Calculated properties

compound, space group, method, theoretical energy band gap [eV]
PbTiO3, Imma, DD-r²SCANH, 3.25
SnGe2S6, C2/c, GW (G₀W₀@r²SCAN), 3.27
Y2AgO2, Fmmm, HISS, 0.00
YS2, C2/m, BEEF-vdW, 2.04